Computed values

[r2SCAN+rVV10] Al₂O₃ (amorphous), one Kr atom, guest at the saddle point in one glass model's migration bottleneck, inside a ring with 5 Al and 5 O members, centred 1.22 Å from the nearest atom before gas insertion, tightest contact Kr to O 2.44 Å (remark: a learned potential made the glass; bonds of the glass change): Bader topological charge of Kr = -0.05 e, largest single-atom displacement of the glass network = 1.54 angstrom, energy cost of deforming the glass = 2.69 eV, residual deformation energy of the host after guest removal = 0.27 eV